Simulation summary

## hexagonal lanthanum sesquioxide, Hf(La)–Y(La) complex, charge 0, spin 1/2, about C1 symmetry, nucleus: La with 7 O at 2.37 to 3.11 Å, 3.62 Å from the atom with the most spin
PBEsol on HSE06 geometries results
remark: the isotropic part lacks core polarization
A_iso(¹³⁹La): 58.2 MHz
anisotropic HF constant b of ¹³⁹La (defined by A∥ = a + 2b): 7.73 MHz